{"formula": "cubic SiO2 (silicon dioxide)", "sg": "Pn-3m, No. 224", "xc": "DFT (r2SCAN)", "bulk elastic modulus [GPa]": 303, "measured": "SiO2 (amorphous): bulk modulus 36.9 GPa"}
{"formula": "hexagonal NiWP", "sg": "P-62m, No. 189", "xc": "DFT (r2SCAN)", "bulk elastic modulus [GPa]": 272}
{"formula": "Ca3Hf2O7", "sg": "Cmc21", "xc": "DFT (r2SCAN)", "bulk elastic modulus [GPa]": 150}
{"formula": "HfSi", "sg": "I41/amd", "xc": "DFT (r2SCAN)", "bulk elastic modulus [GPa]": 161}
{"formula": "36H-SiC", "sg": "P3m1", "xc": "DFT (r2SCAN)", "bulk elastic modulus [GPa]": 228, "measured": "SiC (phase not stated): bulk modulus 220 GPa (approximate)"}
{"formula": "tetragonal NaB7C2", "sg": "P4/mmm, No. 123", "xc": "r2SCAN+rVV10", "bulk elastic modulus [GPa]": 160}
{"formula": "rhombohedral Mg3CuLiS4", "sg": "R3m, No. 160", "xc": "DFT (r2SCAN)", "bulk elastic modulus [GPa]": 78}
{"formula": "Hf7ZrO16", "sg": "P-42m", "xc": "DFT (r2SCAN)", "bulk elastic modulus [GPa]": 194}
{"formula": "tetragonal Ir2Os2MgY3", "sg": "P4/mmm, No. 123", "xc": "DFT (r2SCAN)", "bulk elastic modulus [GPa]": 135}
{"formula": "orthorhombic Zr3Te", "sg": "Amm2, No. 38", "xc": "DFT (r2SCAN)", "bulk elastic modulus [GPa]": 86}
{"formula": "rocksalt scandium monoarsenide", "sg": "Fm-3m, No. 225", "xc": "r2SCAN+rVV10", "bulk elastic modulus [GPa]": 94}
{"formula": "rhombohedral WTe3O12", "sg": "R-3, No. 148", "xc": "r2SCAN+rVV10", "bulk elastic modulus [GPa]": 127}
{"formula": "triclinic Hf2BiYO8", "sg": "P-1, No. 2", "xc": "DFT (PBEsol)", "bulk elastic modulus [GPa]": 124}
{"formula": "NiZnAl2", "sg": "Pnma", "xc": "DFT (r2SCAN)", "bulk elastic modulus [GPa]": 118}
{"formula": "rhombohedral Mg3Cu2S4", "sg": "R-3m, No. 166", "xc": "DFT (r2SCAN)", "bulk elastic modulus [GPa]": 86}
{"formula": "orthorhombic MgCa2P2", "sg": "Cmc21, No. 36", "xc": "DFT (r2SCAN)", "bulk elastic modulus [GPa]": 53}
{"formula": "Ge2SiAs4", "sg": "I-4", "xc": "DFT (r2SCAN)", "bulk elastic modulus [GPa]": 54}
{"formula": "Sc2AlO", "sg": "P63/mmc", "xc": "DFT (r2SCAN)", "bulk elastic modulus [GPa]": 115}
{"formula": "tetragonal Cu2Gd4O", "sg": "I4/mmm, No. 139", "xc": "DFT (r2SCAN)", "bulk elastic modulus [GPa]": 73}
{"formula": "tetragonal CoNb2B2", "sg": "P4/mbm, No. 127", "xc": "DFT (r2SCAN)", "bulk elastic modulus [GPa]": 255}
{"formula": "cubic Fe6P2H", "sg": "Fm-3m, No. 225", "xc": "DFT (r2SCAN)", "bulk elastic modulus [GPa]": 155}
{"formula": "Mg8TeS7", "sg": "F-43m", "xc": "DFT (r2SCAN)", "bulk elastic modulus [GPa]": 56}
{"formula": "tetragonal ordered In0.75Ga0.25N", "sg": "I-42m, No. 121", "xc": "DFT (r2SCAN)", "bulk elastic modulus [GPa]": 152}
{"formula": "ZnSiTeO6", "sg": "P312", "xc": "DFT (r2SCAN)", "bulk elastic modulus [GPa]": 165}
{"formula": "orthorhombic NbScBC", "sg": "Cmcm, No. 63", "xc": "DFT (r2SCAN)", "bulk elastic modulus [GPa]": 203}
{"formula": "orthorhombic V5B6", "sg": "Cmmm, No. 65", "xc": "DFT (r2SCAN)", "bulk elastic modulus [GPa]": 292}
{"formula": "rhombohedral Cd2Sr2SbAsF2", "sg": "R3m, No. 160", "xc": "r2SCAN+rVV10", "bulk elastic modulus [GPa]": 53}
{"formula": "tetragonal Sc2Sr3O6", "sg": "I4/mmm, No. 139", "xc": "DFT (r2SCAN)", "bulk elastic modulus [GPa]": 113}
{"formula": "tetragonal Sr2SiB2O7", "sg": "P-421m, No. 113", "xc": "DFT (r2SCAN)", "bulk elastic modulus [GPa]": 145}
{"formula": "Ta3MoCo2B4", "sg": "Pmm2", "xc": "DFT (r2SCAN)", "bulk elastic modulus [GPa]": 297}
{"formula": "BiIn4Sb3O16", "sg": "P-1", "xc": "DFT (r2SCAN)", "bulk elastic modulus [GPa]": 180}
{"formula": "cubic ordered Ba1.75Sr0.25PbTiO6", "sg": "P-43m, No. 215", "xc": "DFT (r2SCAN)", "bulk elastic modulus [GPa]": 151}